Calculated properties

1. 4H-SiC, pair made of a vanadium dopant on a silicon site and a vacancy on the carbon sublattice, h site of C, k site of Si, net magnetization 1 μB in the +2 charge state and 2 μB in the +1 charge state, +1 charge state in a metastable structure: DFT-HSE06 (remark: such energies were too low in their lab check) vertical emission energy for radiative electron capture at charge state +2 2.34 eV, Franck-Condon photoionization energy for electron release from charge +1 3.09 eV, vertical emission energy for recombination of a valence band hole with the defect in charge state +1 0.05 eV, vertical photoionisation energy for hole release from charge state +2 0.80 eV
2. Al(iPr-amd)(CH3) adsorbed on Al/Cu-terminated η2-CuAl(001) (axes b < c < a), iPr-amd: N,N'-diisopropylacetamidinate: optB88-vdW//rev-vdW-DF2 (remark: the same calculation in rev-vdW-DF2 missed its lab check) ΔE_form (ref. Al(s), CH4(g), NH3(g), H2(g)) 3.99 eV
3. reaction Cu(iPr-amd)* → Cu(CH3CH(CH2)NC(CH3)NCH(CH3)CH3)* + H* on Al-terminated θ-CuAl2(001) precovered with 0.5 iPr-amd per nm², 1.83 nm² cell, iPr-amd: N,N'-diisopropylacetamidinate: rev-vdW-DF2 (remark: the surface itself rearranges) d(C–H) at the transition state for the bond being cleaved 1.52 Å, absolute value of the transition-state imaginary frequency, frozen slab 1303 cm^-1, total net Bader charge of the adsorbed species in the TS geometry -2.14 e, ZPE difference between transition state and initial state -0.18 eV
4. clean Co(0001) surface, surface Co atom (bonded to 9 Co, and to C of the adsorbate; 0.1 Å above the adsorbate-free surface's top heavy atom; one of 3 alike) beside reacted COS (split into CO (on Co) and S (on Co)), coverage 1.19 × 10¹⁴ cm⁻²: RPBE ΔSCF on r2SCAN+rVV10 geometries (remark: its lab check passed, but had no case like this; other products may be lower; about the mean of a spin-split line) binding energy offset of the cobalt 2p3/2 photoemission peak from the substrate's own peak -0.12 eV